DFT results

| compound | symmetry | system | theory | remark | substitutional energy [eV] |
|---|---|---|---|---|---|
| MoNbTa₂S₈ | Pmm2 | point defect Te(S) (next to 2 Mo and 1 Ta), site fraction 1/16 | r2SCAN+D3(BJ) | - | 1.11 |
| PtCaGe | P2₁3 | point defect Ta(Ca), site fraction 1/8 | GAM | doubtful: it includes the strain energy of another functional's geometry | 2.61 |
| ZrHf₄CN₄ | I4mm | point defect S(N) (site 1 of 4), site fraction 1/20 | hybrid DFT (HSE06) | doubtful: it includes the strain energy of another functional's geometry | 2.50 |
| InSc₅YN₇ | R3m | point defect Pb(Sc) (site 2 of 5), site fraction 1/15 | DFT (r2SCAN) | - | 7.40 |
| CuNiRu | P3m1 | point defect Ir(Ru), site fraction 1/9 | rev-vdW-DF2 | doubtful: it includes the strain energy of another functional's geometry | -0.39 |
| Sc₃Te₄ | P1̄ | point defect Se(Te) (4-fold site), site fraction 1/20 | DFT-PBEsol | - | -0.72 |
| InZnAsSe | R3m | point defect Cd(Zn), site fraction 1/7 | DFT (r2SCAN) | - | 0.00 |
| InGaPAs | Pmm2 | N substituting for P (next to 2 Ga and 2 In), 1 in 8 | MACE-MPA-0 (machine-learned potential) | - | 1.21 |
| Ag₆SrAs₂ | P4/mmm | point defect Cu(Ag) (site 1 of 3), site fraction 1/24 | DFT-PBEsol | - | 0.41 |
| scheelite-type VScO₄ | I4₁/a | point defect Re(V), site fraction 1/8 | hybrid DFT (HSE06) | doubtful: two programs disagree under PBEsol | 4.35 |
| ThSi2-type YSi2 | I41/amd | Nb substituting for Si, 1 in 20 | SCAN+rVV10 | doubtful: it includes the strain energy of another functional's geometry | 0.67 |
| CrB-type YSi | Cmcm | Hf substituting for Y, 1 in 16 | hybrid DFT (HSE06) | - | 0.62 |
| Hf₃Ge₂ | P4/mbm | point defect Mg(Ge), site fraction 1/12 | OFR2 | doubtful: it includes the strain energy of another functional's geometry | 2.81 |
| RhIr₃Y₂ | R3̄m | point defect Au(Rh), site fraction 1/4 | DFT-PBEsol | - | 0.45 |
| delafossite CuLaO₂ | - | point defect W(La), site fraction 1/8 | DFT (r2SCAN) | - | 7.35 |
| Hf5GaSb3 | P63/mcm | Bi substituting for Sb, 1 in 12 | hybrid DFT (HSE06) | - | 0.97 |